With r2SCAN meta-GGA, we obtain for CoRhAlGe2 [P3m1] a V/N of 14.4 Å³/atom.
With r2SCAN meta-GGA, we obtain for Hf31RuO64 [P1] (remark: the magnetic order is undecided) a net magnetic moment μ of 0.02 μB/atom.